Compound & System & Method & Remark & Result \\
\hline
monoclinic zirconia & substitutional Cl on the O site next to substitutional Nb on the Zr site, charge 0, spin 1, on the O site with 3 Zr at a mean 2.09 Å, about C1 symmetry, nucleus: Nb with 6 O at 2.11 to 2.24 Å and 1 Cl at 2.36 Å, part of the defect and with the most spin & DD-PBE0 on HSE06 geometries & not checked against measurements & quadrupole coupling eQVzz/h of ⁹³Nb 44.1 MHz \\
baddeleyite-type hafnium oxide & substitutional Nb on the Hf site next to substitutional Zr on the Hf site, charge 0, spin 1/2, about C1 symmetry, nucleus: Nb with 7 O at 2.00 to 2.26 Å, part of the defect and with the most spin & HSE06 & not checked against measurements & quadrupole coupling eQVzz/h of ⁹³Nb 123 MHz; field-gradient asymmetry η 0.79 \\